Task: estimate the OFR2 result for Ni substituting for Si in A15 Mo3Si [Pm-3n] (1 in 8).
Answer: density of states N(E) averaged over approximately E_F ± 0.4 eV 0.498 states/eV per atom

Task: estimate the r2SCAN+D3(BJ)+SOC result for a Cd-on-In substitution in LaPd₉In₂ [P4/mmm] (substituted fraction x = 1/4).
Answer: density of states N(E) averaged over approximately E_F ± 0.4 eV 0.642 states/eV per atom